alpha-Zn₃V₂O₈, substitutional W impurity at the Zn site (W_Zn) (site 2 of 2), substitution level 1/6 by DFT-r2SCAN => a-axis length 6.171 Å, lattice parameter b 11.66 Å, lattice constant c 8.179 Å, average nearest-neighbor distance at the 6-coordinate dopant site 2.005 Å, volume change per atom 2.206 %
gamma TiAl, substitutional Sn impurity at the Ti site (SnTi), substitution level 1/16 by DFT-r2SCAN => a-axis length 2.822 Å, lattice constant c 4.085 Å, average nearest-neighbor distance at the 12-coordinate dopant site 2.876 Å, volume change per atom 1.298 %
Hf₄Zr₃C₃N₄ (Cm, no. 8), substitutional P impurity at the C site (PC) (site 2 of 3), substitution level 1/9 by DFT-r2SCAN => a-axis length 5.683 Å, lattice parameter b 3.279 Å, lattice constant c 18.81 Å, average nearest-neighbor distance at the 6-coordinate dopant site 2.476 Å, volume change per atom 2.034 %
CaSc4Ga5 (P4/mmm) by DFT-r2SCAN => a-axis length 3.410 Å, lattice constant c 16.96 Å, density ρ 4.789 g/cm3, ⟨d_NN⟩ 2.917 Å, Ca–neighbour distance averaged over the 14 closest atoms 3.276 Å
CsPbAs (R3m, no. 160) by DFT-HSE06 => a-axis length 7.587 Å, lattice parameter b 4.380 Å, lattice constant c 7.338 Å, density ρ 6.021 g/cm3, ⟨d_NN⟩ 3.064 Å, lattice parameter β (conventional cell) 110.2 °
LaPdZn₂Si (Imm2, no. 44) by DFT-r2SCAN => a-axis length 4.265 Å, lattice parameter b 4.336 Å, lattice constant c 10.17 Å
ordered PtS₀.₇₅Se₁.₂₅, 2D form by DFT-HSE06 => a-axis length 3.623 Å, lattice parameter b 12.56 Å, out-of-plane distance between the outermost atoms 2.798 Å
ZrNi12 (C2/m) by DFT-r2SCAN => a-axis length 9.256 Å, lattice parameter b 8.018 Å, lattice constant c 4.630 Å
Y6C2N (C2/m) by DFT-r2SCAN => a-axis length 15.88 Å, lattice parameter b 3.586 Å, lattice constant c 7.316 Å, density ρ 4.720 g/cm3, ⟨d_NN⟩ 2.451 Å, lattice parameter β (conventional cell) 105.1 °
UOs₃B₂ (P6/mmm, no. 191) by DFT-PBEsol => a-axis length 5.510 Å, lattice constant c 2.947 Å [experiment: a = 5.523, c = 2.976 Å (hexagonal CeCo3B2 type, subcell)]
HfTiIr4Zn2 (I-4m2) by DFT-r2SCAN => a-axis length 6.167 Å, lattice constant c 12.48 Å, density ρ 15.76 g/cm3, ⟨d_NN⟩ 2.659 Å, Ti–neighbour distance averaged over the 8 closest atoms 2.673 Å
Ca₃NiGa₃ (P-1, no. 2), substitutional Pd impurity at the Ni site (PdNi), substitution level 1/4 by DFT-PBEsol => a-axis length 4.160 Å, lattice parameter b 5.861 Å, lattice constant c 14.00 Å, average nearest-neighbor distance at the 4-coordinate dopant site 2.547 Å, volume change per atom 1.009 %
Sc₂SnN (P6₃/mmc, no. 194) by DFT-PBEsol => a-axis length 3.260 Å, lattice constant c 14.36 Å
rock-salt TiC (Fm-3m), La substituting for Ti, 1 in 16 by DFT-r2SCAN => a-axis length 4.407 Å, average nearest-neighbor distance at the 6-coordinate dopant site 2.359 Å, volume change per atom 5.618 %
SnGe2Te3 (Cm), C substituting for Ge (site 4 of 4), 1 in 12 by DFT-r2SCAN => a-axis length 7.923 Å, lattice parameter b 4.244 Å, lattice constant c 20.97 Å, average nearest-neighbor distance at the 6-coordinate dopant site 2.978 Å, volume change per atom -1.537 %
monoclinic Gd₂O₃, substitutional Sc impurity at the Gd site (ScGd) (site 1 of 3), 16.7% Sc doping by DFT-PBEsol => a-axis length 13.77 Å, lattice parameter b 3.510 Å, lattice constant c 8.606 Å, average nearest-neighbor distance at the 7-coordinate dopant site 2.391 Å, volume change per atom -3.600 %
HfMoSn2Se8, Bi substituting for Sn in a sheet, 1 in 6 by DFT-r2SCAN (remark: doubtful: the cells may differ in a second way, such as a distortion that only some of them made, so their differences needn't come from the stated change) => a-axis length 7.533 Å, lattice parameter b 13.55 Å, relative variation of the area per atom 2.954 %
CaLa₂HfO₆ (P2₁/c, no. 14), substitutional Ag impurity at the Ca site (AgCa), substitution level 1/4 by DFT-r2SCAN => a-axis length 5.750 Å, lattice parameter b 5.966 Å, lattice constant c 10.16 Å, average nearest-neighbor distance at the 6-coordinate dopant site 2.332 Å, volume change per atom -0.067 %
Co3Pd2Ni3 (Pmmm) by DFT-r2SCAN => a-axis length 3.677 Å, lattice parameter b 3.721 Å, lattice constant c 6.979 Å, density ρ 9.836 g/cm3, ⟨d_NN⟩ 2.525 Å, Pd–neighbour distance averaged over the 12 closest atoms 2.567 Å
L12 NbRu₃ by DFT-r2SCAN => a-axis length 3.871 Å
ZrNbCN (Pmm2, no. 25) by DFT-r2SCAN => a-axis length 3.213 Å, lattice parameter b 4.542 Å, lattice constant c 6.431 Å
CdHgZn6Te8 (Cm) by DFT-HSE06 => a-axis length 30.07 Å, lattice parameter b 4.408 Å, lattice constant c 7.627 Å
MoB (C2/c, no. 15), substitutional Pt impurity at the Mo site (PtMo), substitution level 1/14 by DFT-r2SCAN => a-axis length 3.162 Å, lattice parameter b 8.498 Å, lattice constant c 3.079 Å, average nearest-neighbor distance at the 7-coordinate dopant site 2.371 Å, volume change per atom 0.426 %
Cu2CdGeTe4 (I-42m) by DFT-PBEsol => a-axis length 6.141 Å, lattice constant c 11.89 Å [experiment: a = 6.127 Å (tetragonal, X-ray diffraction)]